Computed values

| Formula | Case | Functional | Remark | Result |
|---|---|---|---|---|
| a-SiO2 carrying 2.1 trimethylsilyloxy groups and 2.1 OH per square nanometre | C atom (in CO; bonded to O, and to C and Si of the surface) of reacted CO (turned into C2H3O (with CH3 from the slab, on Si)), coverage 0.69 × 10¹⁴ cm⁻² | PBEsol ΔSCF on r2SCAN+rVV10 geometries | its lab check passed, but had no case like this; one small patch, and a learned potential made the glass; the surface is metastable, as it has a lower form; other products may be lower; less sure, as electrons probably drifted into a level that the hole pulls down | EB(C 1s) (adsorbate-free surface E_vac = 0, calibrated to one experimental line) 291.58 eV |
| clean hexagonal La2O3(0001) | C atom (bonded to H, 2 C and Hf; one of 5 alike) of intact adsorbed HfCp(NMe2)3, coverage 0.83 × 10¹⁴ cm⁻² | r2SCAN ΔSCF on r2SCAN+rVV10 geometries | its lab check passed, but had no case like this; a little less sure, as it converged slowly | EB(C 1s) (adsorbate-free surface E_vac = 0, calibrated to one experimental line) 288.96 eV |
| H-covered Ru(0001) (θ = 1 ML, fcc sites) | C atom (in a molecule with no bond to the surface; bonded to 3 H and C; one of 2 alike) of intact adsorbed AlMe2(OiPr), coverage 0.99 × 10¹⁴ cm⁻² | RPBE ΔSCF on r2SCAN+rVV10 geometries | its lab check passed, but had no case like this; at best metastable, as a reacted form is lower | C 1s binding energy (referenced to the Fermi level, calibrated to one measured line) 284.03 eV |
| hydroxylated α-Al2O3(0001), with 15.3 bridging OH per nm² | C atom (in a molecule with no bond to the surface; bonded to 2 H and 2 C; one of 2 alike) of intact adsorbed BuNH2, coverage 0.73 per nm² | HSE06 ΔSCF on r2SCAN+rVV10 geometries | - | EB(C 1s) (adsorbate-free surface E_vac = 0, calibrated to one experimental line) 289.58 eV |
| bare Ni(111) | C atom (in C2H5Zn; bonded to 3 H and C) of the adsorbed product of the step ZnEt2 → ZnEt* + Et*, coverage 1.20 per nm² | RPBE ΔSCF on r2SCAN+rVV10 geometries | its lab check passed, but had no case like this; the product may have lower forms; the hole is probably overscreened in this small cell; a charge-transfer final state, so the main line may lie higher | C 1s binding energy (referenced to the Fermi level, calibrated to one measured line) 284.36 eV |
| clean CoSi2(111) surface with Si–Co–Si trilayer termination | C atom (bonded to 3 H and N; C-N 1.49 Å; one of 5 alike) of intact adsorbed Al(NMe2)3, coverage 0.91 × 10¹⁴ cm⁻² | PBEsol ΔSCF on r2SCAN+rVV10 geometries | its lab check passed, but had no case like this | C 1s binding energy (referenced to the Fermi level, calibrated to one measured line) 285.43 eV |
| TiO2(101) (anatase, clean surface) | C atom (bonded to 3 H and O) of intact adsorbed SiMe3(OMe), coverage 0.86 × 10¹⁴ cm⁻² | r2SCAN ΔSCF on r2SCAN+rVV10 geometries | its lab check passed, but had no case like this | EB(C 1s) (adsorbate-free surface E_vac = 0, calibrated to one experimental line) 291.99 eV |
| bare β-Si3N4(0001) | C atom (in C4H9Si; bonded to 3 H and Si) of reacted SiMe4 (split into C4H9Si (on Si) and 3 × H (on N)), coverage 0.67 per nm² | HSE06 ΔSCF on r2SCAN+rVV10 geometries | its lab check passed, but had no case like this; the surface is metastable, as it has a lower form; other products may be lower | EB(C 1s) (adsorbate-free surface E_vac = 0, calibrated to one experimental line) 289.83 eV |
| clean Co(0001) surface | C atom (bonded to 3 H and Pt; one of 3 alike) of intact adsorbed Pt(MeCp)Me3, coverage 1.19 × 10¹⁴ cm⁻² | RPBE ΔSCF on r2SCAN+rVV10 geometries | its lab check passed, but had no case like this; at best metastable, as a reacted form is lower; the hole is probably overscreened in this small cell; a charge-transfer final state, so the main line may lie higher | C 1s binding energy (referenced to the Fermi level, calibrated to one measured line) 284.29 eV |
| hydroxylated m-HfO2(-111) with 2.3 terminal OH, 2.3 bridging OH and 2.3 H2O per nm² | C atom (bonded to 2 H, O and C) of intact adsorbed EtOH, coverage 0.76 × 10¹⁴ cm⁻² | PBEsol ΔSCF on r2SCAN+rVV10 geometries | its lab check passed, but had no case like this | EB(C 1s) (adsorbate-free surface E_vac = 0, calibrated to one experimental line) 291.88 eV |
| Ir(111) surface with a 1/4 ML (2×2) oxygen overlayer in fcc hollow sites | C atom (bonded to O and Co; one of 2 alike) of intact adsorbed Co(CO)3(NO), coverage 0.98 × 10¹⁴ cm⁻² | r2SCAN ΔSCF on r2SCAN+rVV10 geometries | its lab check passed, but had no case like this; partly dissociated, with a bond stretched by over 18%; at best metastable, as a reacted form is lower | C 1s binding energy (referenced to the Fermi level, calibrated to one measured line) 286.06 eV |
| clean W(110) surface | C atom (bonded to H, 2 C and Mo; C-C 1.39 to 1.42 Å, C-Mo 2.42 Å; one of 5 alike) of intact adsorbed Mo(C6H6)2, coverage 0.88 × 10¹⁴ cm⁻² | r2SCAN ΔSCF on r2SCAN+rVV10 geometries | its lab check passed, but had no case like this; partly dissociated, with a bond stretched by over 18%; a charge-transfer final state, so the main line may lie higher | C 1s binding energy (referenced to the Fermi level, calibrated to one measured line) 285.06 eV |
| AlN(0001), with three F for every four top Al atoms | C atom (bonded to 3 H and Al) of intact adsorbed AlMe2Cl, coverage 1.00 per nm² | r2SCAN ΔSCF on r2SCAN+rVV10 geometries | its lab check passed, but had no case like this; the slab has an unscreened polarization field; the slab's own field lowers the top's lines by roughly 0.55 eV against the substrate's; at best metastable, as a reacted form is lower; a bond of the surface opens | EB(C 1s) (adsorbate-free surface E_vac = 0, calibrated to one experimental line) 289.55 eV |
| clean Rh(111) surface | C atom (in C8H13Pt; bonded to 3 H and Pt; C-Pt 2.02 Å) of the adsorbed product of the step Pt(MeCp)Me3 → Pt(MeCp)Me2* + Me*, coverage 1.01 × 10¹⁴ cm⁻² | PBEsol ΔSCF on r2SCAN+rVV10 geometries | its lab check passed, but had no case like this; the product may have lower forms | C 1s binding energy (referenced to the Fermi level, calibrated to one measured line) 283.31 eV |
| clean Mo(110) surface | C atom (bonded to 3 C, and to Mo of the surface) of intact adsorbed (2,4-dimethylpentadienyl)(ethylcyclopentadienyl)ruthenium, coverage 0.89 × 10¹⁴ cm⁻² | RPBE ΔSCF on r2SCAN+rVV10 geometries | its lab check passed, but had no case like this; partly dissociated, with a bond stretched by over 18% | C 1s binding energy (referenced to the Fermi level, calibrated to one measured line) 284.12 eV |
| m-HfO2(010) sandwiched by Pt(111) electrodes | added C atom (bonded to 3 Pt at 1.98 to 2.06 Å and 2 Hf at 2.38 to 2.66 Å; 1.3 Å outside the electrode's outer plane) at C on O's site (1.3 Å outside the electrode's outer plane) in a stack | r2SCAN ΔSCF | atoms' shifts narrowly missed their lab check; one small model of the interface; atoms move off their sites; the oxide's binding energies are probably too high | C 1s BE (vs. EF, calibrated to one measured line) 283.64 eV |
| bare Cu(111) | C atom (in C10H14CuO4; bonded to 3 H and C; one of 4 alike) of the adsorbed product of the step Cu(acac)2 → Cu(acac)* + acac*, coverage 1.14 per nm² | RPBE ΔSCF on r2SCAN+rVV10 geometries | its lab check passed, but had no case like this; the product may have lower forms; the hole is probably overscreened in this small cell | C 1s binding energy (referenced to the Fermi level, calibrated to one measured line) 284.86 eV |
| clean Pt(111) surface | C atom (in C2H5Ga; bonded to 2 H, C and Ga) of reacted GaEt3 (split into C2H5Ga (on Pt) and 2 × C2H5 (on Pt)), coverage 0.94 × 10¹⁴ cm⁻² | PBEsol ΔSCF on r2SCAN+rVV10 geometries | its lab check passed, but had no case like this; other products may be lower | C 1s binding energy (referenced to the Fermi level, calibrated to one measured line) 283.80 eV |
| monoclinic ZrO2(-111) hydroxylated to 4.5 bridged OH groups/nm² | C atom (bonded to 3 H and C; one of 2 alike) of intact adsorbed Hf(MeCp)2Me(OMe), coverage 0.75 × 10¹⁴ cm⁻² | HSE06 ΔSCF on r2SCAN+rVV10 geometries | its lab check passed, but had no case like this | EB(C 1s) (adsorbate-free surface E_vac = 0, calibrated to one experimental line) 289.81 eV |
| hydrogen-passivated Si(100)-2×1 surface with a single H on every dimer atom | C atom (in C4H12N2Sb; bonded to 3 H and N; one of 4 alike) of the adsorbed product of the step Si-H* + Sb(NMe2)3 → Si-Sb(NMe2)2* + HNMe2, coverage 0.85 × 10¹⁴ cm⁻² | r2SCAN ΔSCF on r2SCAN+rVV10 geometries | its lab check passed, but had no case like this; the product may have lower forms; less sure, as electrons probably drifted into a level that the hole pulls down | EB(C 1s) (adsorbate-free surface E_vac = 0, calibrated to one experimental line) 289.98 eV |
| clean Pd(111) surface | C atom (in C2H5; bonded to 2 H and C, and to Pd of the surface) of the adsorbed product of the step ZnEt2 → ZnEt* + Et*, coverage 0.95 × 10¹⁴ cm⁻² | r2SCAN ΔSCF on r2SCAN+rVV10 geometries | its lab check passed, but had no case like this; the product may have lower forms | C 1s binding energy (referenced to the Fermi level, calibrated to one measured line) 283.11 eV |
| bare Ge(100) p(2×2) surface with tilted dimers | C atom (bonded to 2 O and C) of intact adsorbed EtCOOH, coverage 0.78 × 10¹⁴ cm⁻² | HSE06 ΔSCF on r2SCAN+rVV10 geometries | less sure, as electrons probably drifted into a level that the hole pulls down | EB(C 1s) (adsorbate-free surface E_vac = 0, calibrated to one experimental line) 293.56 eV |
| Ta2O5 (amorphous, 4.7 surface OH per nm²) | C atom (in C8H20N2OTa; bonded to 3 H and C; C-C 1.52 Å) of the adsorbed product of the step O-Ta(NtBu)(NEt2)2* + H2O → O-Ta(NtBu)(NEt2)(OH)* + HNEt2 (earlier: Ta(NtBu)(NEt2)3 binds at O-H and loses NEt2 as HNEt2), coverage 0.79 × 10¹⁴ cm⁻² | r2SCAN ΔSCF on r2SCAN+rVV10 geometries | its lab check passed, but had no case like this; one small patch, and a learned potential made the glass; the surface is metastable, as it has a lower form; the product may have lower forms | EB(C 1s) (adsorbate-free surface E_vac = 0, calibrated to one experimental line) 289.72 eV |
| bare cubic TaN(100), distorted | C atom (bonded to 3 H and N; C-N 1.45 Å) of intact adsorbed Sn(NMe2)4, coverage 0.65 per nm² | r2SCAN ΔSCF on r2SCAN+rVV10 geometries | its lab check passed, but had no case like this; the thin slab distorts; the surface is metastable, as it has a lower form; the slab is probably too thin, so it may be 0.4 eV off; at best metastable, as a reacted form is lower; the hole is probably overscreened in this small cell; a charge-transfer final state, so the main line may lie higher | C 1s binding energy (referenced to the Fermi level, calibrated to one measured line) 286.74 eV |
| GaN(10-10) (clean surface) | C atom (bonded to 3 H and Ga; one of 3 alike) of intact adsorbed GaMe3, coverage 1.01 × 10¹⁴ cm⁻² | HSE06 ΔSCF on r2SCAN+rVV10 geometries | its lab check passed, but had no case like this; at best metastable, as a reacted form is lower | EB(C 1s) (adsorbate-free surface E_vac = 0, calibrated to one experimental line) 287.98 eV |
| bare Ti(0001) | C atom (in C6H5CoO; bonded to O and Co, and to 3 Ti of the surface) of the adsorbed product of the step CoCp(CO)2 → Co(C5H5)(CO)* + CO*, coverage 0.84 per nm² | RPBE ΔSCF on r2SCAN+rVV10 geometries | its lab check passed, but had no case like this; the product may have lower forms | C 1s binding energy (referenced to the Fermi level, calibrated to one measured line) 284.03 eV |
| clean rutile SnO2(110) surface | C atom (in C9H17HfN2; bonded to 3 H and N; C-N 1.41 Å) of reacted HfCp(NMe2)3 (split into C9H17HfN2 (on O) and C2H6N (on Sn)), coverage 0.78 × 10¹⁴ cm⁻² | HSE06 ΔSCF on r2SCAN+rVV10 geometries | its lab check passed, but had no case like this; other products may be lower | EB(C 1s) (adsorbate-free surface E_vac = 0, calibrated to one experimental line) 292.01 eV |
| bare (001) surface of C54-TiSi2 | C atom (in C3H9Si; bonded to 3 H and Si; one of 2 alike) of reacted SiMe3(OMe) (split into C3H9Si (on Si and Ti) and CH3O (on Ti)), coverage 0.64 × 10¹⁴ cm⁻² | RPBE ΔSCF on r2SCAN+rVV10 geometries | its lab check passed, but had no case like this; the thin slab distorts; the surface is metastable, as it has a lower form; other products may be lower | C 1s binding energy (referenced to the Fermi level, calibrated to one measured line) 284.23 eV |
| bare 4H-SiC(11-20) | C atom (bonded to H and 2 C, and to Si of the surface) of intact adsorbed acetylacetone (enol), coverage 0.93 per nm² | r2SCAN ΔSCF on r2SCAN+rVV10 geometries | at best metastable, as a reacted form is lower | EB(C 1s) (adsorbate-free surface E_vac = 0, calibrated to one experimental line) 289.03 eV; C 1s chemical shift referenced to the substrate's own C 1s line 1.22 eV; initial-state contribution to the C 1s core-level shift relative to the substrate peak 0.59 eV; ΔBE_final(C 1s) vs. substrate peak 0.63 eV |
| bare bixbyite In2O3(111) | C atom (bonded to 3 H and C; 1.5 Å above the adsorbate-free surface's top heavy atom) of intact adsorbed Hf(NEtMe)4, coverage 0.56 per nm² | PBEsol ΔSCF on r2SCAN+rVV10 geometries | its lab check passed, but had no case like this | EB(C 1s) (adsorbate-free surface E_vac = 0, calibrated to one experimental line) 290.37 eV |
| dimerized (100) face of Si0.5Ge0.5, each dimer carrying OH on its silicon atom and H on its germanium atom, with the OH groups zigzagging from side to side along the row | C atom (in C2H5; bonded to 2 H and C, and to Si of the surface) of reacted AlEt3 (split into C4H11AlO (with OH from the slab, with no bond to the surface) and C2H5 (on Si)), coverage 0.82 × 10¹⁴ cm⁻² | PBEsol ΔSCF on r2SCAN+rVV10 geometries | its lab check passed, but had no case like this; one random arrangement of the alloy; other products may be lower | EB(C 1s) (adsorbate-free surface E_vac = 0, calibrated to one experimental line) 288.79 eV |
| pristine NiSi(010) in the Pnma setting with b as the smallest lattice parameter | C atom (bonded to 3 H and N; one of 4 alike) of intact adsorbed Zr(NEtMe)4, coverage 0.44 × 10¹⁴ cm⁻² | r2SCAN ΔSCF on r2SCAN+rVV10 geometries | its lab check passed, but had no case like this; the thin slab distorts; the surface is metastable, as it has a lower form; partly dissociated, with a bond stretched by over 18% | C 1s binding energy (referenced to the Fermi level, calibrated to one measured line) 285.31 eV |